Computed values

PBEsol predicts that Ag2HgSiS3Se in Cm, No. 8 has an E_f of -0.32 eV atom⁻¹.